Computed values

Formula  Space group  Case  measured  Theory  Calculated band gap [eV]
A-type Y2O3  P-3m1  +5.4% shear strain between [0001] and [11-20]  unstrained Y2O3 (Ia-3): band gap = 5.6 eV (approximate value)  sX-LDA  5.47